First-principles data

K3NbS4 [I-43m]
functional: r2SCAN+rVV10
hole effective mass mh* harmonically averaged over directions: 1.268 m_e

BiTeCl [P63mc]
functional: PET-MAD-S 1.6+D3(BJ) (machine-learned potential)
volume per atom: 32.8 Å3/atom

Ti3NbAl4 [C2/m]
functional: PET-OMAD-S (machine-learned potential)
Hill-averaged shear modulus GH: 63.99 GPa
polycrystalline Young's modulus (Hill): 161.4 GPa
polycrystalline Poisson's ratio ν (Hill average): 0.261
longitudinal wave velocity of the polycrystalline aggregate: 6.641 km s⁻¹
transverse sound velocity vt of the polycrystalline aggregate: 3.775 km s⁻¹
ΘD (elastic): 496.6 K

rocksalt InSe
functional: HSE06 hybrid DFT
ΔHf: -0.47 eV per atom
experiment: InSe (phase not stated): formation enthalpy -28.2 kcal/mol (298 K, combustion calorimetry)

ordered Mg0.25Cd0.75S [P-43m]
functional: DFT (PBEsol)
polycrystalline Poisson's ratio ν (Hill average): 0.369
longitudinal wave velocity of the polycrystalline aggregate: 4.462 km s⁻¹
transverse sound velocity vt of the polycrystalline aggregate: 2.036 km s⁻¹
ΘD (elastic): 236.0 K

Si3GeO8 [R-3]
functional: MVS
computed lowest direct bandgap: 4.130 eV

Hf3TaC2N2 [P4/mmm]
functional: r2SCAN+SOC
volume per atom: 11.7 Å3/atom

Fe3GeAl2 [P4/mmm]
functional: DFT-LDA
ΔHf: -0.41 eV per atom

PdPtSi [F-43m]
functional: r2SCAN+SOC
electronic DOS in a window of about ±0.2 eV centered on the Fermi energy: 0.447 states/eV per atom

Ag5Sn [P-62m], +2% biaxial strain in the (0001) plane
functional: HSE06 hybrid DFT
remark: doubtful
ΔE vs. the undeformed cell: 6.832 meV/atom

In2AlNP2 [P3m1]
functional: DFT (PBEsol)
frequency of the lowest Γ-point optical mode (negative values denote imaginary frequencies): 46.15 cm-1

CsMgSb [P4/nmm]
functional: r2SCAN meta-GGA
hole effective mass mh* harmonically averaged over directions: 0.547 m_e

YAgGa [P-6m2]
functional: PET-OMAD-S (machine-learned potential)
C44: 33.38 GPa
highest phonon frequency at q = 0 for the cell used in the calculation: 194.0 cm-1
polycrystalline Poisson's ratio ν (Hill average): 0.280
longitudinal wave velocity of the polycrystalline aggregate: 4.244 km s⁻¹
transverse sound velocity vt of the polycrystalline aggregate: 2.348 km s⁻¹
ΘD (elastic): 285.0 K

Hf3C2 [R-3m]
functional: r2SCAN+rVV10
volume per atom: 14.8 Å3/atom

CuAgGa2Br8 [C2], at 4.5 GPa
functional: r2SCAN meta-GGA
first-shell Ag bond distance (max.): 2.602 Å
volume strain εV: -19.86 %

Ir7Al [Fm-3m]
functional: DFT (PBEsol)
volume per atom: 14.0 Å3/atom